RbGeH3 [P21/m] was studied in DFT-HSE06, where its calculated least direct gap equals 3.30 eV. Ag2 Cs1 P1 S4 [No. 5] was studied in DFT-HSE06, where its calculated least direct gap equals 2.89 eV.